First-principles data

MgCdZn2O4 in Pm was studied in DFT-LDA (remark: doubtful: it includes the strain energy of another functional's geometry), where its E_mix (ref. CdZnO₂ and MgZnO₂, both Pmc21) equals 15.50 meV per atom.